DFT results

formula  symmetry  case  theory  remark  electron work function [eV]
Sc$_{2}$Zr$_{2}$N$_{3}$(001) surface  C2/m  16.3-Å-thick slab  HISS+SOC  -  3.50
WRhPt(100) surface  I4mm  4.1-Å-thick slab  DFT (PBEsol)  -  4.72
ordered In$_{0.5}$Ga$_{0.5}$BAs$_{2}$(010) surface  P1  5.5-Å-thick slab  DFT-LDA  -  5.19
TiFe$_{2}$Rh(110) surface  F$\bar{4}$3m  6.2-Å-thick slab  DFT (r2SCAN)  doubtful  4.54
Ti$_{2}$Al  -  (010) surface slab, film thickness ~9 Å  DFT-LDA  -  4.47
Sc$_{2}$Pd$_{4}$ZnIn(10$\bar{1}$0) surface  R$\bar{3}$m  3.9-Å-thick slab  DFT (r2SCAN)  -  3.72
V$_{3}$PN(110) surface  Cmcm  11.7-Å-thick slab  DFT (PBEsol)  -  3.94
TaPd$_{3}$(100) surface  Pmmn  9.1-Å-thick slab  DFT (PBEsol)  -  4.91